Computed values

1. 2H-AlN, Ca–Ge defect pair (Ca_Al–Ge_Al), charge -1, spin 1/2, about C1 symmetry, nucleus: Al with 4 N at 1.81 to 1.92 Å, 3.28 Å from the atom with the most spin: DFT-HSE06 (remark: this charge is never the stable one; the isotropic part lacks core polarization) ²⁷Al Fermi contact coupling A_iso 15.5 MHz, ²⁷Al dipolar hyperfine coupling b (A_∥ = a_iso + 2b) 1.62 MHz
2. sapphire (Al₂O₃), Ca substitutional on Al (Ca_Al), charge 0, spin 1/2, about C1 symmetry, nucleus: Al with 6 O at 1.80 to 2.15 Å, 1.86 Å from the atom with the most spin: DFT-HSE06 (remark: the isotropic part lacks core polarization) ²⁷Al Fermi contact coupling A_iso -24.1 MHz, ²⁷Al dipolar hyperfine coupling b (A_∥ = a_iso + 2b) 0.54 MHz